Computed values

r2SCAN run on β-Si3N4, Hf_Si center finished: minimum Hf–N interatomic distance in charge state -4 = 1.92 angstrom, off-center distance of the Hf dopant, charge state -4 = 0.59 angstrom
DD-RSH-CAM run on ordered Sc0.125Al0.875N (Cm), Hf_Al center, atomically ordered alloy, substitution at the 2a Wyckoff site, 4 neighbouring N atoms, average site–N distance 1.91 Å finished: minimum Hf–N interatomic distance in charge state +1 = 2.03 angstrom, off-center distance of the Hf dopant, charge state +1 = 0.05 angstrom, minimum Hf–N interatomic distance in charge state 0 = 2.06 angstrom, off-center distance of the Hf dopant, charge state 0 = 0.18 angstrom, minimum Hf–N interatomic distance in charge state -1 = 2.08 angstrom, off-center distance of the Hf dopant, charge state -1 = 0.31 angstrom